{"compound": "Al3CrZr24N32", "space_group": "P-3m1", "method": "r²SCAN", "remark": "the magnetic order is undecided", "maximum on-site magnetic moment [μB]": 2.35, "saturation magnetization [T]": 0.04, "absolute DOS spin polarization at EF [%]": 2}
{"compound": "ScNb2B6", "space_group": "P6/mmm", "method": "r²SCAN", "heat of formation [eV per atom]": -0.91}
{"compound": "Pm2Si2O7", "space_group": "P2_1/c", "system": "(102) facet", "method": "r²SCAN", "surface energy per unit area [J m⁻²]": 1.10}
{"compound": "Rb2TlGaTe4", "space_group": "I-42m", "system": "temperature: 300", "method": "r²SCAN", "lattice thermal conductivity along the most conductive direction at 300 K (BTE, r2SCAN) [W/m-K]": 1.31, "isotopically pure average lattice thermal conductivity at 300 K (r2SCAN, BTE) [W/m-K]": 0.79, "τ_4ph⁻¹/τ_tot⁻¹ for heat-carrying modes (r2SCAN-BTE, T = 300 K) [%]": 12.0, "phonon mean free path at which the normalized cumulative κL reaches 0.5 (BTE with r2SCAN, T = 300 K) [nm]": 16.1, "κL along a at 300 K (BTE, r2SCAN) [W/m-K]": 0.52, "κL along b at 300 K (r2SCAN, phonon BTE) [W/m-K]": 0.52}
{"compound": "SrCaNi2H6", "space_group": "Fm-3m", "method": "GGA-PBEsol", "magnetic moment per atom [μ_B/atom]": 0.00}
{"compound": "PrRe4B4", "space_group": "P4_2/n", "method": "r²SCAN", "remark": "4f levels left out", "calculated band gap [eV]": 0.00}
{"compound": "MgMn(BO3)2", "space_group": "R-3", "method": "r2SCAN+U", "heat of formation [eV per atom]": -2.54}
{"compound": "Mn6TeO12", "space_group": "R-3", "system": "(0001) facet", "method": "r²SCAN", "E_vac − E_VBM [eV]": 6.95}